rhombohedral CdTe2Zn [R3m], -1.5% biaxial strain in the (0001) plane | DFT (LDA) | energy relative to the unstrained cell: 3.820 meV/atom | mean in-plane stress, positive in tension: -1.389 GPa
tetragonal Ba2O6TiZr [P4/mmm], -2% uniaxial strain along [110] | DFT-PBEsol | energy relative to the unstrained cell: 5.146 meV/atom | uniaxial stress, positive in tension: -6.120 GPa
SeTeW, 2D form, +2.4% biaxial strain in its plane | rev-vdW-DF2 | energy relative to the unstrained cell: 14.51 meV/atom | mean in-plane stress, positive in tension: 2.731 N/m
orthorhombic B2C6Cs [Amm2], +0.8% uniaxial strain along [010] | PET-OMat-S (machine-learned potential) | energy relative to the unstrained cell: 1.087 meV/atom | uniaxial stress, positive in tension: 2.810 GPa